Computed values

According to r²SCAN, Sr3ZnIn2 [Cmmm] has a N(E_F) of 0.58 per eV per atom.

According to r²SCAN, ZrCoSn [No. 189] has a N(E_F) of 0.22 per eV per atom.

At the r²SCAN level, La2Pd2Sb [No. 127] shows a N(E_F) of 0.67 per eV per atom.

According to r²SCAN, PuNi4Au [F-43m] has a N(E_F) of 0.54 per eV per atom.

According to r²SCAN, Mg2NiPd [No. 225] has a N(E_F) of 0.44 per eV per atom.

At the r²SCAN level, Y3Zn4Ga2 [C2/m] shows a N(E_F) of 0.57 per eV per atom.

At the r²SCAN level, Mg4Pt2InGe [P-6m2] shows a N(E_F) of 0.16 per eV per atom.

According to r²SCAN, Ca2SnSbO6 [No. 11] has a N(E_F) of 0.093 per eV per atom.

At the r²SCAN level, Ba2Ni5Si4 [No. 12] shows a N(E_F) of 0.48 per eV per atom.

At the r²SCAN level, CaMgIr2Ga2 [No. 164] shows a N(E_F) of 0.31 per eV per atom.

At the r²SCAN level, Ba3RhAg2 [Pnma] shows a N(E_F) of 0.62 per eV per atom.

At the r²SCAN level, Ag2Pd2RhO6 [No. 12] shows a N(E_F) of 0.41 per eV per atom.

According to r²SCAN, Pd4Cu2B [No. 12] has a N(E_F) of 0.32 per eV per atom.

At the r²SCAN level, Ag2Ga4Al [No. 166] shows a N(E_F) of 0.24 per eV per atom.

At the r²SCAN level, TiCu5Zn2 [No. 139] shows a N(E_F) of 0.30 per eV per atom.

At the r2SCAN+U level, Mo17O47 [No. 1] shows a N(E_F) of 0.064 per eV per atom.